| Crystal | System | Functional | Remark | Result |
|---|---|---|---|---|
| hexagonal Ta5N6 (10-10)/tetragonal Cu2ZnGeS4 (001) stack | - | r2SCAN+rVV10 | - | minimum distance across the interface d_min 2.03 angstrom; interface dipole -0.47 eV |
| Ir (001) deposited on In2O3 (0001) (corundum type) | - | r2SCAN+rVV10 | - | vertical distance across the interface 1.96 angstrom |
| fluorite CaF2 (111)/β-Mo2N (101) stack | - | r2SCAN+rVV10 | an idealized interface; this method failed its lab check | ion-clamped inverse interfacial capacitance C_i⁻¹ 0.7 m²/F; EOT adder in the frozen-ion approximation 0.3 angstrom |
| tetragonal AgInS2 (110)/tetragonal AlInP2 (100) [zincblende (110)], coincidence cell 3 | - | r2SCAN+rVV10 with HSE06 band edges | this method missed its lab check | E_v(film) - E_v(substrate) -0.28 eV; E_c(film) - E_c(substrate) -1.02 eV |
| Pb substituting for Ge or Si at the Ge/Si(001) heterointerface | sheet concentration of 1.69×10¹⁴ atoms/cm² | HSE06 | - | energy change on moving the impurity from the main interface site to a substitutional site in the silicon interior 0.07 eV; energy on the substitutional site in the first atomic layer of Si relative to the main interface site 0.02 eV; energy at the substitutional site in the second Ge atomic layer relative to the main interface site 0.00 eV; energy change on moving the impurity from the main interface site to a substitutional site in the germanium interior 0.00 eV |
| rhombohedral CuAlO2 (01-12)/cubic CsBr (110) stack | - | r2SCAN+rVV10 | - | interface separation energy 0.59 J m⁻²; minimum distance across the interface d_min 2.84 angstrom; interface dipole 1.08 eV |
| Mg0.3125Cd0.0625Zn0.625O/ZnO heterojunction, pseudomorphic on ZnO(0001) | - | HSE06 + SOC | this method failed a lab check: barrier for holes | E_v(first layer) - E_v(second layer) -0.155 eV |
| hexagonal CdSe (10-10)/cubic ZrO2 (111) stack | - | r2SCAN+rVV10 | - | interface separation energy 0.44 J m⁻²; minimum distance across the interface d_min 2.25 angstrom; interface dipole 0.71 eV |
| tetragonal BaTiO3 (110) (distorted by relaxation)/single-layer MoS2 stack | - | r2SCAN+rVV10 | an idealized interface; this method failed its lab check | ion-clamped inverse interfacial capacitance C_i⁻¹ 11.1 m²/F; EOT adder in the frozen-ion approximation 3.8 angstrom |
| ZrRuSi/Si (110) metal-semiconductor junction | - | r2SCAN | - | specific interfacial energy 1.10 J m⁻² |
| Nb(110) on MgTiO3(10−14) (ilmenite structure) | - | r2SCAN+rVV10 | this method failed a lab check: a work of adhesion's change between two substrates | work of interfacial separation per unit area 1.84 J m⁻²; work of adhesion (limited to the metal's work of cohesion) 1.84 J m⁻²; θ_c 105 degrees |
| cubic PbSe (100)/SiO2 (001) (P4_12_12) stack | - | r2SCAN+rVV10 | - | minimum distance across the interface d_min 2.25 angstrom |